La2Sc2O (P4/mmm) / DFT (r2SCAN) (remark: metallic, and in good metals electrons carry most of the heat) / bulk/shear modulus ratio 1.34 / speed of longitudinal sound waves 4.81 km/s / sound velocity vT (shear mode) 2.95 km/s / average elastic wave velocity vm 3.25 km/s / θD 335 K / κ_min 0.71 W/m-K